First-principles data

| formula | space group | functional | heat of formation [eV atom⁻¹] |
|---|---|---|---|
| Ti3GaB | Cmcm, No. 63 | PET-OMAD-S (machine-learned potential) | -0.49 |
| MoCuNi2 | Pmm2, No. 25 | MACE-MPA-0 (machine-learned potential) | 0.08 |